{"formula": "sphalerite ZnSe", "case": "Fe_i", "xc": "DD-RSH-CAM", "dNN(Fe–Se) at q = +2 [Å]": 2.47, "dNN(Fe–Zn) at q = +1 [Å]": 2.61}
{"formula": "Fe_W with an adjacent Se vacancy in freestanding single-layer 2H-WSe2", "xc": "HSE", "remark": "such sites, shapes and spins missed their lab check", "minimum Fe–Se distance for defect charge +1 [Å]": 2.42, "Bader charge of Fe for the defect in charge state +1 [e]": 0.72, "minimum Fe–Se distance for defect charge 0 [Å]": 2.41, "Bader charge of Fe for the defect in charge state 0 [e]": 0.88, "total spin magnetization for charge state -1 [μB]": 3, "minimum Fe–Se distance for defect charge -1 [Å]": 2.43}